Compound  Symmetry  Case  Method  Remark  Result
the aqueous cleavage of the Ge-Si bond of GeH(OH)2-SiH3 (a cluster model of SiGe) by HF2⁻ with NH4⁺  -  3 further explicit waters, etchant at 1 mol/L, its parts already together, associative path  ωB97M-V/SMD//B3LYP-D4  this method missed its lab check; no saddle was found, so a constrained structure stands in for it  ΔE‡_el (separated reactants → TS1, Ge-F bond formation) -3.6 kJ/mol
intact N2 molecule in the interstitial space of amorphous In–Ga–Zn oxide (In/Ga/Zn = 3/2/1)  -  mean over sites beside voids  DD-PBE0 + transition-state theory with r2SCAN prefactors  a learned potential made the glass; not checked against measurements; a lower hop is often missed; one hop doesn't show how mobile it is  log10 rate of the lowest-barrier N2 diffusion hop, in s⁻¹, charge state 0, T = 100 °C -9.5; log10 rate of the lowest-barrier N2 diffusion hop, in s⁻¹, charge state 0, T = 250 °C -3.3; log10 rate of the lowest-barrier N2 diffusion hop, in s⁻¹, charge state 0, T = 400 °C 0.1
Mo/o-Hf0.5Zr0.5O2/Mo stack in short circuit ((001)-oriented Pca2_1 film, (110)-oriented metal)  -  8 cation planes thick, ordered alloy, bcc Mo strained to fit the film, abrupt single-domain model, polarization counted from cubic fluorite, with Mg in place of all the outermost cations and 1 O removed for each outermost cation at its top interface, polarized toward the top interface  LDA on r2SCAN+rVV10 geometries  not checked against measurements; the film became distorted at an interface  electron barrier shift ΔΦe at the upper interface (nonstoichiometric minus stoichiometric) 0.77 eV
sphalerite-structure GaN:(Li,Ti) with 8.33 at.% Li and 16.7 at.% Ti relative to all cations  -  fully relaxed, single Ga36Ti8Li4N48 SQS  GGA-PBEsol  not checked against measurements  energy above the wurtzite phase 54.8 meV per formula unit
amorphous ternary oxide containing indium and zinc in a mole ratio of 1 to 2  -  O atom (bonded to 2 In and 2 Zn; 3.31 Å from the defect) at an O vacancy (charge 0; the missing O was bonded to 2 In and 1 Zn; nearest metals In at 1.6 Å, Zn at 1.6 Å, In at 2.1 Å, Zn at 2.9 Å and Zn at 3.2 Å)  r²SCAN  not checked against measurements; a learned potential made the glass; with the core hole its sign may differ  initial-state O 1s core-level binding energy shift relative to the O average in the defect-free film 0.14 eV; change in the atom's initial-state O 1s binding energy on introducing the defect 0.03 eV
non-crystalline La2Si2O7  -  reaction Si-O + H2 → Si-H + H-O of one molecule with one Si-O bond, attack at Si with 4 O nearest neighbors, breaking a typical 1.61 Å bond to O, which has 1 Si and 2 La neighbors and bond angles of 95° and 139° with that bond  transition-state theory on r2SCAN+rVV10  not checked against measurements; a learned potential made the glass; other bonds change too; may be several orders of magnitude too high; the search is unsure in glasses with a metal; includes the molecule's move from another atom, where it may react more easily; the attacked bond doesn't fully break; no tunnelling or back reaction  log10 rate coefficient (s⁻¹, molecule already at the bond, 25 °C) -25.1
one additional Ni atom in an amorphous SiOₓ network with x = 1.75  -  net charge +1, Fermi energy at midgap, cell average over ground-state sites  r²SCAN  not checked against measurements; the glass is a bond-switching model  solution energy relative to bulk Ni 3.00 eV; incorporation energy relative to an isolated Ni atom -1.59 eV
tetragonal SrTiO3  I4/mcm  Co on Ti's site, net spin 4 μB at charge -1 and 3 μB at charge -2  HISS  depends on the cell's size; may include a distortion of the host itself; such barriers missed their lab check, and real ones can be far lower  Eb,n (classical, CC diagram, q = -1 before capture) 0.24 eV; Marcus electron-capture barrier, q = -1 0.26 eV; activation barrier for capture of a hole at charge -2, Marcus model 0.19 eV
clean (0001) surface of ruthenium  -  band of the antisymmetric C-H stretch of CH3 bonded to Pt (6 modes per cell) at the reacting site after the step Pt(MeCp)Me3 → C9H15Pt* + H* (Pt(MeCp)Me3 dissociates at a C-H bond of the ring's methyl), supercell cross-section 1.0 nm²  rev-vdW-DF2  not checked against measurements; the product may have lower forms  infrared intensity per cell for polarization perpendicular to the surface 40 km/mol
wurtzite beryllium oxide  P63mc  Pd interstitial migration, path: the lowest for long-range travel within one plane, charge 0  r²SCAN  it may have changed its form; not checked against measurements  hopping barrier for (001) biaxial strain of +2% 0.763 eV
bare bixbyite Y2O3(111)  -  ligand transfer O* + MoF6 → O-MoF5* + F*, which hands F to a top Y atom (originally bonded to 5 O), 1.94 nm² cell  r2SCAN+rVV10  its electronic state is in doubt  bond distance of the new F–Y bond in the final state 2.25 Å; bond distance of the new Mo–O bond in the final state 1.74 Å
single Cr adatom at a close-packed step on vicinal W(110)  -  -  RPBE  the same calculation in r2SCAN+rVV10 missed its lab check on barriers; functionals disagree on its spin  Ea for hopping on the upper terrace 0.450 eV; hopping activation energy along the base of the step 0.398 eV; hopping barrier for interlayer transport down the step, measured from the upper-edge site 0.783 eV; ES barrier for descent by hopping, E_saddle(step) − E_saddle(terrace) 0.551 eV
amorphous InGaZnO4 (a-InGaZnO4)  -  O atom (bonded to 3 In and 1 Zn; 2.33 Å from the defect) at an O vacancy holding one H (charge -1; as H on metal; the missing O was bonded to 3 In; nearest metals In at 1.7 Å, In at 1.8 Å, In at 2.2 Å, Zn at 3.1 Å and In at 3.2 Å)  r²SCAN  such values missed their lab check; a learned potential made the glass; it may ionize in a larger cell; metals trap two of the electrons, and in HSE06 such forms are almost never as stable as charge +1  ¹⁷O C_Q -2.41 MHz; ηQ 0.86
the reaction Ir(EtCp)(cod)* + O* → Ir(cod)* + cyclo[C(CH2CH3)(O)CHCHCHCH]* on Ir(211)  -  cod: 1,5-cyclooctadiene  harmonic transition-state theory on r2SCAN+rVV10//rev-vdW-DF2  the same calculation in rev-vdW-DF2 missed its lab check on barriers; an adsorbate's ring lies on the surface, and has nearly left its metal; the saddle is only one stage's, and another may be higher; the barrier may be far too high, as the path may not begin at the reactant's lowest pose; DFT didn't follow the whole path  common logarithm of the rate constant of the forward reaction in s⁻¹ per site, at 200 °C and unit coverages -10.1; common logarithm of the rate constant of the forward reaction in s⁻¹ per site, at 300 °C and unit coverages -6.0; common logarithm of the rate constant of the forward reaction in s⁻¹ per site, at 400 °C and unit coverages -3.2
HI* → H* + I* on mixed Ni/Si-terminated NiSi(111), I-precovered at 6.0 per nm²  -  cell cross-section 1.16 nm^2  harmonic transition-state theory on rev-vdW-DF2  this method missed its lab check on clean surfaces' barriers; an adsorbed state may be short-lived  log10 k_fwd (s⁻¹) at 200 °C 5.1; log10 k_fwd (s⁻¹) at 300 °C 6.4; log10 k_fwd (s⁻¹) at 400 °C 7.3
Si–Br bond rupture by F⁻(aq) in the post-halogen-etch silicon model cluster Si(SiH3)3–Br  -  2 extra explicit H2O, [etchant] = 1 M, associative pathway  PBE0-D3(BJ)/SMD//B3LYP-D4  this method missed its lab check; the change with temperature is unreliable; rough, as its top isn't a saddle  log₁₀(k_TST/s⁻¹) per bond (80 °C, [etchant] = 1 M) 6.8
enol H(hfac) adsorbate on a clean In0.5Ga0.5As(110) surface  -  intact molecule, surface coverage 0.69 nm^-2  r2SCAN+rVV10  the alloy is an ordered stand-in  slab deformation energy 0.67 eV; deformation energy of the adsorbate 1.81 eV; interaction energy between the distorted adsorbate and distorted surface -3.61 eV; Ec^nl contribution to E_ads -0.56 eV
corundum (aluminum oxide)  -  Ni incorporated on the Al sublattice (NiAl), charge -2, spin 1/2, about C1 symmetry, nucleus: Ni with 4 O at 1.97 to 2.24 Å, part of the defect and with the most spin  PBEsol on HSE06 geometries  not checked against measurements  nuclear quadrupole coupling constant e²qQ/h of ⁶¹Ni 76.8 MHz
(110) face of rutile TiO2 without adsorbates  -  reaction Ti(SCH3)2* + CH3SH(g) → Ti(SCH3)3* + H* (on O) at a top Ti atom (originally bonded to 5 O), 1.15 nm^2 surface supercell  rev-vdW-DF2//r2SCAN+rVV10  not checked against measurements; a state may be metastable; sensitive to the slab's thickness  energy of reaction for ligand uptake -0.34 eV
gallium nitride (GaN)  -  As–F defect pair (AsN–FN), N↑ − N↓ equivalent to 0 μB at q = +2 and 1 μB at q = +1, higher-lying local minimum at q = +2  DD-r2SCAN  one charge is never the lowest (negative U)  (2+/+) double donor level above the valence band 2.63 eV; (2+/+) double donor level below the conduction band 1.06 eV
monoclinic (P21/c) ZrO2 with Ga on 9.38% of the cation sites and V on 9.38% of the cation sites  -  stress-free, one quasi-random Zr26Ga3V3O64 cell  HSE06 on r2SCAN+rVV10 geometries  not checked against measurements; the polar phase is strongly distorted  highest occupied state relative to that of the ferroelectric Pca2_1 phase (anion alignment) 0.10 eV; conduction-band offset relative to the polar Pca21 phase (anion-aligned) 0.27 eV
magnesium oxide (MgO)  -  Ni interstitial migration, path: the lowest for long-range travel, charge +2  r²SCAN  a rival form or path lies close; the supercell may bias an open shell's anisotropy; not checked against measurements  ΔP_min, lowest principal value of the transition-state elastic dipole tensor less the orientational average of the ground-state one (P > 0 for expansion) -17.3 eV; second-largest eigenvalue of the migration dipole tensor P_sad − ⟨Pgs⟩, ground state averaged over its orientations, positive sign for dilation 8.6 eV; max. principal value of the migration dipole tensor, transition state minus orientational average of the ground state (> 0 for expansion) 10.0 eV
interstitial H near the interface of Al2O3 on Al0.25Ga0.75N(0001)  -  4.6 Å into the amorphous Al2O3 from interface 2, the N face, (000-1), of Al0.25Ga0.75N against Al2O3, bonded to 1 O at charge +1, bonded to 2 Al at charge -1  r²SCAN  one site in one model; a metastable level in HSE06; the same calculation in HSE06 missed its lab check  ε(0/-1) − E_VBM, Al0.25Ga0.75N 0.92 eV
hydroxylated hexagonal La2O3(0001), with 10.0 OH per nm²  -  O atom (bonded to H and C; donating an H bond to O) of intact adsorbed acetic acid, coverage 0.83 per nm²  r2SCAN ΔSCF on r2SCAN+rVV10 geometries  not checked against measurements; one of several forms of this termination; the surface is metastable, as it has a lower form; at best metastable, as a reacted form is lower; a bond of the surface opens; a little less sure, as it converged slowly  O 1s core-level shift with respect to the O atom bound to H and C in gaseous AcOH -4.50 eV; final-state (core-hole screening) contribution to ΔEB(O 1s), ref. O bonded to H and C in gaseous AcOH -1.69 eV